| compound | method | remark | adatom-surface atom exchange rate per path at 25 °C [s⁻¹] | adatom-surface atom exchange rate per path at 100 °C [s⁻¹] | adatom-surface atom exchange rate per path at 250 °C [s⁻¹] | adatom-surface atom exchange rate per path at 400 °C [s⁻¹] |
|---|---|---|---|---|---|---|
| isolated W adatom on Cu(100) with 25% Zn in the top layer | transition-state theory on PBEsol with r2SCAN+rVV10's prefactor | not checked against measurements; the adatom is metastable, as it's lower once it enters or rearranges the surface; functionals disagree on its spin; the added element's arrangement is assumed; the prefactor is assumed, and may be tenfold off | 370000 | 8.7e+06 | 3.2e+08 | 2.3e+09 |